Simulation summary

CeGdZn₂As₂O₂ in P4mm was studied in DFT (r2SCAN), where its electrons per atom (filled shells, Gd 4f) equals 7.1, its band centre from the valence band top (filled shells, Gd 4f) equals -5.78 eV, its electrons per atom (filled shells, Zn 3d) equals 10, its band centre from the valence band top (filled shells, Zn 3d) equals -8.30 eV, its electrons per atom (filled shells, As 4s) equals 1.7 and its band centre from the valence band top (filled shells, As 4s) equals -11.64 eV. BaIrSn in P2₁/c was studied in DFT (r2SCAN), where its electrons per atom (filled shells, Sn 5p) equals 3.1 and its band centre from the Fermi level (filled shells, Sn 5p) equals -2.43 eV. CuOsF₇ in Imma was studied in r²SCAN+U, where its electrons per atom (filled shells, Cu 3d) equals 9.1, its band centre from the valence band top (filled shells, Cu 3d) equals -3.75 eV, its electrons per atom (filled shells, Os 5d) equals 5.0, its band centre from the valence band top (filled shells, Os 5d) equals -4.37 eV, its electrons per atom (filled shells, F 2p) equals 5.5 and its band centre from the valence band top (filled shells, F 2p) equals -4.09 eV. Within DFT (r2SCAN), Ba₉Sc₂Si₆O₂₄ in R-3 is found to have an electrons per atom (filled shells, O 2p) of 5.2 and a band centre from the valence band top (filled shells, O 2p) of -1.95 eV. Within r²SCAN+rVV10, Pb2In3PaTe6 in C2/m is found to have an electrons per atom (filled shells, Pb 6s) of 2.0, a band centre from the valence band top (filled shells, Pb 6s) of -7.98 eV, an electrons per atom (filled shells, Pb 6p) of 1.8, an electrons per atom (filled shells, In 5s) of 1.8, a band centre from the valence band top (filled shells, In 5s) of -3.61 eV and an electrons per atom (filled shells, In 5p) of 1.2. GdScO₂ in R-3m was studied in DFT (r2SCAN), where its electrons per atom (filled shells, Gd 5d) equals 1.3, its band centre from the valence band top (filled shells, Gd 5d) equals -5.19 eV, its electrons per atom (filled shells, Gd 4f) equals 7.1, its band centre from the valence band top (filled shells, Gd 4f) equals -5.28 eV, its electrons per atom (filled shells, Sc 3d) equals 1.5 and its band centre from the valence band top (filled shells, Sc 3d) equals -2.40 eV. Within DFT (r2SCAN), Ba₃La₄O₉ in R3 is found to have an electrons per atom (filled shells, O 2p) of 5.0 and a band centre from the valence band top (filled shells, O 2p) of -1.17 eV. TiMnB₃ in Cmcm was studied in DFT (r2SCAN), where its electrons per atom (filled shells, Ti 3d) equals 2.9, its band centre from the Fermi level (filled shells, Ti 3d) equals -3.20 eV, its electrons per atom (filled shells, Mn 3d) equals 5.7, its band centre from the Fermi level (filled shells, Mn 3d) equals -2.53 eV, its electrons per atom (filled shells, B 2p) equals 2.6 and its band centre from the Fermi level (filled shells, B 2p) equals -5.02 eV. brownmillerite Sr₂Mn₂O₅ in Ima2 was studied in r²SCAN+U, where its electrons per atom (filled shells, Mn 3d) equals 5.0, its band centre from the valence band top (filled shells, Mn 3d) equals -3.72 eV, its electrons per atom (filled shells, O 2p) equals 5.2 and its band centre from the valence band top (filled shells, O 2p) equals -2.95 eV. Within r²SCAN+rVV10, Bi₂SnS₄ in R-3m is found to have an electrons per atom (filled shells, S 3p) of 4.6 and a band centre from the valence band top (filled shells, S 3p) of -2.80 eV. Ra₂Am(BO₃)₂ in C2/m was studied in DFT (r2SCAN), where its electrons per atom (filled shells, Am 6d) equals 0.9, its band centre from the Fermi level (filled shells, Am 6d) equals -6.63 eV, its electrons per atom (filled shells, Am 5f) equals 6.9, its band centre from the Fermi level (filled shells, Am 5f) equals -0.32 eV, its electrons per atom (filled shells, B 2p) equals 1.0 and its band centre from the Fermi level (filled shells, B 2p) equals -7.79 eV. Ca₄AcO(BO₃)₃ in Cm was studied in DFT (r2SCAN), where its electrons per atom (filled shells, Ac 6d) equals 1.1, its band centre from the valence band top (filled shells, Ac 6d) equals -2.33 eV, its electrons per atom (filled shells, Ac 5f) equals 0.5, its band centre from the valence band top (filled shells, Ac 5f) equals -1.82 eV, its electrons per atom (filled shells, B 2p) equals 1.1 and its band centre from the valence band top (filled shells, B 2p) equals -4.16 eV.